Computed values

Formula & Space group & Theory & Magnetization M [Bohr magnetons per atom] \\
\hline
Pd5GeBi & P4/mmm, tetragonal & r2SCAN & 0.00 \\